Computed values

Compound	Space group	System	Method	Remark	Result
germanium (110) surface, fully hydrogen-terminated with one H per top Ge atom, after adsorbing 2.2 HCl per nm²	-	simulation cell with a 1.36 nm² cross-section parallel to the surface	r²SCAN+rVV10	a rebuilt layer, which a real surface needn't reach; from a provisional projection	mean Ge–Ge back-bond ICOHP before modification (intact bonds, lifted surface Ge bonded to 1 added H) -5.32 eV; modified-surface mean ICOHP for the intact backbonds to Ge at a lifted surface Ge atom that binds 1 of the introduced H atoms -5.40 eV
pristine cobalt (0001) substrate	-	Sn atom (bonded to 3 Co of the surface) of reacted SnCl4 (split into Sn (on Co) and 4 × Cl (on Co)), θ = 1.19 nm⁻²	PBEsol ΔSCF on r²SCAN+rVV10 geometries	its lab check passed, but had no case like this; its calibration, in a metal, may not carry over; other products may be lower	Sn 3d5/2 core-level binding energy (CLBE, Fermi-level reference, aligned to one measured peak) 484.75 eV
amorphous Ga2O3	-	Ga atom (bonded to 5 O; 3.19 Å from the defect) at interstitial H (charge -1; as H on metal; nearest metals Ga at 1.6 Å, Ga at 2.5 Å, Ga at 3.0 Å, Ga at 3.2 Å and Ga at 3.3 Å)	LAK on r²SCAN geometries	such values missed their lab check; a learned potential made the glass; usually not the lowest form at this charge; includes a lasting rearrangement of the glass	quadrupole interaction constant C_Q of the ⁷¹Ga nucleus 16.9 MHz
gaseous Rh(N(CH3)2)F5	-	-	ωB97M-V//ωB97X-D3(BJ)	spin-contaminated	ground-state multiplicity 2
short-circuited TiN(111)/Hf0.5Zr0.5O2(001)/TiN(111) capacitor with a polar Pca2_1 film and Ti-terminated electrodes	-	8 cation planes thick, ordered alloy, rock-salt TiN strained to fit the film, abrupt single-domain model, polarization counted from cubic fluorite, with 1/2 O added and 1/2 H added for each outermost cation at its top interface	r²SCAN+rVV10	not checked against measurements	change in mean electron barrier of both interfaces on polarization reversal (P_up − P_down) 0.42 eV; net energy change on reversing the polarization from down to up -0.19 J m⁻²; V_TE at which both polarities are equally favorable in energy (first-order estimate) 0.18 V
polar orthorhombic (Pca21) Hf0.5Zr0.5O2 with Sr on 3.12% of the cation sites and W on 3.12% of the cation sites	-	stress-free, one quasi-random Hf15Zr15SrWO64 cell, uniform polarization reversal with oxygen crossing the cation planes, through Pbcm	HSE06 on r²SCAN+rVV10 geometries	not checked against measurements	polarization switching barrier 172.9 meV per formula unit
amorphous mixed oxide of indium, gallium and zinc in the atomic proportions 3:2:1	-	Zn atom (bonded to 4 O; 3.18 Å from the defect) at an O vacancy with two H 2.1 and 4.1 Å away (charge +2; as one H on metal and a hydroxyl; the missing O was bonded to 1 In and 2 Ga; the metals nearest to the vacant site are Ga at 2.4 Å, In at 2.5 Å, Ga at 2.6 Å, In at 3.2 Å and In at 3.3 Å)	LAK on r²SCAN geometries	such values missed their lab check; a learned potential made the glass	⁶⁷Zn quadrupole coupling constant (C_Q) 18.2 MHz
gas-phase protolysis Ti(N(CH3)2)4 + (CH3)3CNH2 → Ti((CH3)3CNH)(N(CH3)2)3 + HN(CH3)2	-	-	ωB97X-D3(BJ)	-	activation entropy ΔS‡ at 298 K and 1 bar for the singlet pathway from isolated reactants -208.2 J/(mol K); ZPVE term in the enthalpy barrier for the singlet channel with respect to infinitely separated reactants -2.0 kJ mol⁻¹
amorphous AlOF	-	ligand transfer F* + AlCl2(CH3) → Cl* + AlFCl(CH3), which hands Cl to a top Al atom (originally bonded to 4 F and 2 O), simulation cell with a 1.39 nm² cross-section parallel to the surface	HSE06-D3(BJ)//r²SCAN+rVV10	not checked against measurements; one site of one small amorphous model; the starting site has a lower form	adsorption energy of the unreacted molecule (negative = exothermic) -1.71 eV; overall reaction energy, separated reactants to separated products 0.03 eV; energy of reaction from the isolated reactants to the adsorbed products, without desorption -1.51 eV; desorption energy of the volatile product 1.53 eV
polar o-HfO2 co-doped on the cation sublattice with Sc (6.25%) and W (3.12%)	-	σ = 0, one Hf29Sc2WO64 SQS supercell, coherent polarization reversal with polar/spacer layer exchange	HSE06 on r²SCAN+rVV10 geometries	not checked against measurements; may be too low, as this method's own top may lie elsewhere; another path to the same state is lower	polarization switching barrier 37.8 meV per formula unit
cubic GaSb	F-43m, #216	substitutional S on the Sb site at the Ga-core 90° Shockley partial, Burgers vector 1/6⟨112⟩, line along ⟨110⟩, glide plane (111), core structure: glide set, with the double-period reconstruction, one defect per 17.3 Å of line	HSE06 on r²SCAN geometries	the same calculation in r2SCAN missed its lab check in Si; includes the potential of a charged line, which depends on the cell; an electronic state is unsure	defect–dislocation binding energy at E_F = E_V + 0.1 eV, positive for attraction 0.69 eV; defect–dislocation binding energy at E_F = E_V + 0.68 eV, positive for attraction 0.69 eV
rutile O2Sn	-	indium-hydrogen pair (In_{Sn}–H_{i}), spin-1/2 center with charge +1 and roughly C1 symmetry	hybrid DFT (HSE06)	-	N↑ − N↓ summed over all H atoms 0.00 electrons; N↑ − N↓ summed over all In atoms -0.01 electrons; N↑ − N↓ summed over all O atoms 1.02 electrons; N↑ − N↓ summed over all Sn atoms -0.02 electrons
amorphous Al2O3 film with TaN(001) top and bottom electrodes and 4.8 × 10¹⁴ cm⁻² of extra oxygen	-	O atom (bonded to 1 Si at 1.69 Å, 1 Al at 1.84 Å and 1 Ta at 2.23 Å; bonded to the added Si; 2.1 Å into the amorphous Al2O3 from the electrode's outer plane) at Si on Al's site (2.9 Å into the amorphous Al2O3 from the electrode's outer plane) in a stack	r²SCAN ΔSCF	atoms' shifts narrowly missed their lab check; one small model of the interface; the stack has a lower, rebuilt form; the oxide's binding energies are probably too high	O 1s XPS peak position in binding energy (E_F = 0, calibrated to one measured peak) 532.60 eV
bixbyite In2O3	Ia-3, #206	magnesium-nitrogen pair (Mg_{In}–N_{O}), charge +1, spin 1/2, on the In site with 6 O at a mean 2.19 Å, about C1 symmetry, nucleus: In with 5 O at 2.12 to 2.24 Å and 1 N at 2.29 Å, 2.29 Å from the atom with the most spin	hybrid DFT (HSE06)	the sign means little, as η is near 1	¹¹⁵In nuclear quadrupole coupling constant 110 MHz; quadrupole asymmetry parameter 0.99
bare rutile GeO2(110)	-	ordered monolayer of the alcohol C18H38O (R-OH → RO* + H*, R = octadecyl, H* on a surface anion), 4.2 molecules per nm², 3 per cell	BEEF-vdW on rev-vdW-DF2 geometries	not checked against measurements; sensitive to the slab's thickness; protons moved, so the layer isn't quite the equation's product	average reaction energy per adsorbate (uncoated surface and gas as reference, negative = favourable) -1.87 eV
gas-phase conversion of IrHF5 to IrH2F4 via protonolysis by H2 with release of HF	-	-	transition-state theory with Eckart tunneling on CCSD(T)//ωB97X-D3(BJ)	the same calculation in ωB97M-V missed its lab check on rates; one step's saddle wasn't found in DFT; needs a change of spin, so may be far slower; a far lower saddle may exist; a path in another spin may be far faster; strong spin-orbit coupling is left out; its basis overbinds saddles with such heavy atoms, so the barrier is probably too low	log10 k_∞ (cm³ molec⁻¹ s⁻¹, doublet PES, T = 100 °C) -34.6; log10 k_∞ (cm³ molec⁻¹ s⁻¹, doublet PES, T = 200 °C) -30.0; log10 k_∞ (cm³ molec⁻¹ s⁻¹, doublet PES, T = 300 °C) -26.8; log10 k_∞ (cm³ molec⁻¹ s⁻¹, doublet PES, T = 400 °C) -24.4
surface dissociation step CH3C(CH)CH3* + * → CH3C(C)CH3* + H* on Al/Ru-terminated RuAl(110)	-	-	harmonic transition-state theory on RPBE//rev-vdW-DF2	-	log10 k_f(200 °C) in s⁻¹ 11.8; log10 k_f(300 °C) in s⁻¹ 12.1; log10 k_f(400 °C) in s⁻¹ 12.4; log₁₀(k_−1/s⁻¹), reverse step, per site with θ = 1 for each reacting adsorbate, T = 300 °C 5.5
Si(001)-(2×1) reconstructed surface with no other adsorbates	-	reaction Br* + H* → HBr(g) (recombinative desorption) at facing atoms of two dimer rows (Si-Br and Ge-H), calculated in a cell of 2.36 square nanometers	r²SCAN+rVV10	a state with two lone dangling bonds may have a lower, spin-polarized form	difference in surface-normal dipole per cell, reacted surface without any gaseous product minus the step's starting surface (positive towards the vacuum) 0.04 e Å
Si_Ge in free-standing puckered monolayer GeS	-	-	r²SCAN+rVV10	such values missed their lab check	trap level E_t − E_v (+2/+1) -1.08 eV; trap depth E_c − E_t (+2/+1) 3.06 eV; defect level ε(+2/+1) with respect to the vacuum level -6.42 eV; trap level E_t − E_v (+1/0) -0.06 eV; trap depth E_c − E_t (+1/0) 2.04 eV; defect level ε(+1/0) with respect to the vacuum level -5.39 eV
trigonal NNb2	P-31m, #162	interstitial gold atom (Au_{i})	optB86b-vdW on r²SCAN geometries	not checked against measurements; a lower, disordered structure isn't counted	Au defect formation energy (reference: elemental bulk Au) 6.44 eV
hydroxylated (101) face of α-cristobalite SiO2 with 4.9 OH nm⁻² present as single silanols	-	band of the Si-O stretch of OH bonded to Si (mixed with the motion of the slab's own bonds; bend of OH bonded to Si; 6 modes per cell) at the reacting site after the step O-SiMe3* + WF6 → O-WF5* + SiMe3F (earlier: SiMe3(NMe2) binds at O-H and loses NMe2 as HNMe2), cell covering 1.6 square nanometres	r²SCAN+rVV10	not checked against measurements; the product may have lower forms	I_IR per cell (E ⊥ surface) 90 km/mol
H3PO4-mediated Si–O bond hydrolysis in SiF3–OSi(OH)2F (SiO2 cluster model) in water	-	3 additional explicit water molecules, 1 M etchant, associative mechanism	B3LYP-D4/C-PCM	this method missed its lab check; rough, as its top isn't a saddle	Gibbs energy change at 25 °C on going from the structure at the foot of the ωB97M-V barrier to the one at its top 29.6 kJ mol⁻¹
γ-InSe:Cd (R3m) with 6.25% of In replaced by Cd (1.1 × 10^21 cm^-3)	-	no SOC, bulk layered, periodic neutral dopants at the undoped r2SCAN+rVV10 lattice constants, 3m site beside 3 Se and 1 In, lower half of the layer in z	TASK on r²SCAN+rVV10 geometries	not checked against measurements; another form is close in energy, and other methods may prefer it	hole Fermi energy E_v − E_F of the undoped host at equal hole density in the rigid-band approximation 0.483 eV; g(E_F) of the undoped host in the rigid-band model at equal hole concentration 3.9e+21 per eV per cm³
pristine platinum (111) substrate	-	C atom (bonded to 3 H and N; one of 8 alike) of intact adsorbed Hf(NMe2)4, θ = 0.94 nm⁻²	r²SCAN ΔSCF on r²SCAN+rVV10 geometries	not checked against measurements	core-level C 1s binding-energy shift (relative to C bonded to 3 H and N in gaseous Hf(NMe2)4, a mean over 8 such atoms, after adding the adsorbate-free surface's work function) -0.55 eV; initial-state part of the C 1s shift (relative to C bonded to 3 H and N in gaseous Hf(NMe2)4, a mean over 8 such atoms, after adding the adsorbate-free surface's work function) 1.71 eV; final-state (screening) part of the C 1s shift (relative to C bonded to 3 H and N in gaseous Hf(NMe2)4, a mean over 8 such atoms, after adding the adsorbate-free surface's work function) -2.26 eV
Ti2AlC	P63/mmc	Ca migration by the vacancy mechanism, on Al's site, paired with a vacancy of Al	PBEsol on r²SCAN geometries	the same calculation in r2SCAN missed its lab check; a structure wasn't relaxed in its final electronic state; diffusion in real samples may be far faster	Q with thermal equilibrium vacancies (relative to bulk Al) 3.82 eV
Pca2_1 ZrO2 (001) slab in vacuum (12 cation layers)	-	polarization along the c axis, (1×2) surface cell, 1 O²⁻ added to the positive side and 1 removed from the negative side per 53 Å²	PBEsol on r²SCAN+rVV10 geometries	not checked against measurements	vacuum level (VL) offset of the +P face with respect to the −P face -0.20 eV
monoclinic HfO2	-	magnesium-tin pair (Mg_{Hf}–Sn_{Hf}), charge state -2	DFT (r2SCAN)	such values missed their lab check, which had only other elements	initial-state Hf 4f core-level shift ΔE_B with respect to the perfect crystal for the atom at 3.9 Å from the defect centre -0.57 eV; initial-state Hf 4f core-level shift ΔE_B with respect to the perfect crystal for the atom at 4.0 Å from the defect centre -0.37 eV
Ta adatom at a close-packed Cu(100) step	-	-	r²SCAN+rVV10	this method missed its lab check on barriers; the adatom is metastable, as it's lower once it enters or rearranges the surface; functionals disagree on its spin	activation energy for adatom hopping along the foot of the step 0.386 eV; activation energy for hopping down over the step edge, starting at the upper edge 1.459 eV; push-out barrier for step descent, from the upper edge 0.256 eV
a-InGaZnO4	-	reaction In-O + NH3 → In-NH2 + H-O of one molecule with one In-O bond, one typical site with d(In–O) = 2.14 Å, CN(attacked In) = 6 O, CN(leaving O) = 1 Ga + 2 In, angles at O = 120° and 131° to this bond	PBE0-D3(BJ) on r²SCAN+rVV10 geometries	barely checked against measurements; a learned potential made the glass; other bonds change too; probably about 0.2 eV too low, to judge by coupled cluster on molecules; the search is unsure in glasses with a metal	ΔE‡ (relative to the separated gas molecule and glass) 2.05 eV; activation energy E_a from the lowest-energy pre-reaction state at the bond 0.37 eV
amorphous Al2O3 on β-Ga2O3(-201)	-	O atom (bonded to 2 Al at 1.85 to 1.93 Å and 2 Ga at 2.09 to 2.23 Å; 2.7 Å from the defect's centre; 1.2 Å into the amorphous Al2O3 from the interface) at interstitial H (charge +1; 0.1 Å into the amorphous Al2O3 from the interface) in a stack	PBEsol ΔSCF on HSE06 geometries	atoms' shifts narrowly missed their lab check; one small model of the interface; the glass has partly ordered	O 1s core-level shift relative to the same atom in the defect-free structure 0.62 eV; initial-state contribution to the O 1s core-level shift relative to the same atom without the defect 0.69 eV; contribution of final-state screening to the oxygen 1s XPS shift compared with the same atom without the defect -0.07 eV
CH3OH* → CH3* + OH* step on acac-precovered Rh(111) (1.3 acac nm⁻²)	-	1.57 nm² cell, acac: acetylacetonate	optB88-vdW//rev-vdW-DF2	the same calculation in rev-vdW-DF2 missed its lab check on clean surfaces' barriers	intrinsic activation energy of the surface step, from the adsorbed reactant 1.94 eV; activation barrier for the back reaction starting from separately adsorbed products 1.92 eV; apparent activation energy relative to the gas-phase reactant 1.04 eV
SiH4 adsorbed on silicon-terminated RhSi(011) with the MnP structure (lattice axes b < a < c) and a precoverage of 10.1 F per nm²	-	1.58 nm² of surface per periodic cell	r²SCAN+rVV10//rev-vdW-DF2	the same calculation in rev-vdW-DF2 missed its lab check on clean surfaces; the surface itself rearranges; the layer rearranges into a lower form than its reference; an adsorbed state may be short-lived; it may split as it lands; may include a further rebuilding of the surface; it binds differently on the clean surface	adsorption energy difference from the bare surface (positive if weaker) -0.11 eV